Task: estimate the DD-r2SCAN result for the ($\mathrm{V_{O}}$ + $\mathrm{H_{i}}$) complex in baddeleyite-type HfO$_2$ (O site type: 3 × Hf at mean 2.08 Å, spin polarization 0 μB at q = +1 and 1 μB at q = 0) (remark: one charge is never the lowest (negative U); such values missed their lab check).
Answer: E(q = +1, R$_{eq}$ of q = 0) − E(q = +1, R$_{eq}$ of q = +1) 1.03 eV, Huang-Rhys parameter for charge state +1, from the relaxed geometry of charge state 0 26, accepting-mode phonon energy ħΩ for charge state +1, along the +1/0 configuration coordinate 32 meV and accepting-mode phonon energy ħΩ for charge state 0, along the +1/0 configuration coordinate 30 meV

Task: estimate the r2SCAN + one-dimensional multiphonon theory with HSE06 coupling result for the ($\mathrm{F_{O}}$ + $\mathrm{Hf_{Si}}$) complex in α-quartz SiO$_2$ in No. 154 (overall spin moment 1 μB when the defect charge is 0, 0 μB when it is -1, metastable arrangement when it is 0) (remark: one charge is never the lowest (negative U); it has rearranged away from the named sites; one vibration describes it poorly; depends on where the coupling is taken; such values missed their lab check badly, and real capture can be far faster).
Answer: electron capture cross section by direct multiphonon emission at 300 K for the defect in charge state 0 3.7e-14 cm²